Simulation summary

Compound  Case  Theory  Remark  Arrhenius activation energy of molecular desorption (250 °C) [eV]  Log10 of the prefactor of molecular desorption in s⁻¹ (250 °C)  Log10 of the rate constant of molecular desorption in s⁻¹ (150 °C)  Log10 of the rate constant of molecular desorption in s⁻¹ (250 °C)
a-HfO2 (6.7 OH/nm²)  tetrakis(dimethylamido)hafnium adsorbed on a full inhibitor layer of 1-hexyne (bound by BuCCH + OH* → C6H9* + H2O; 5.0 per nm²), less one molecule per cell,, lateral cell area: 1.19 nm²  transition-state theory on r2SCAN+rVV10  not checked against measurements; one patch of a glass that a learned potential made; with estimated vibrations  0.71  19.1  10.6  12.2